DFT results

[r2SCAN] Pd3Pt2Zn2 (space group C2/m): resistivity times mean free path along worst axis = 16.4 ×10⁻¹⁶ Ω m²